QSGW with the vertex gives CaBe2N2 (space group I4/mcm) a QP energy gap at the vertex-corrected QSGW level of 4.84 eV and a minimum direct band gap from QSGW with vertex corrections of 4.97 eV. QSGW with the vertex predicts that Cs2NaInH6 (space group R-3m) has a QP energy gap at the vertex-corrected QSGW level of 3.90 eV and a minimum direct band gap from QSGW with vertex corrections of 4.08 eV.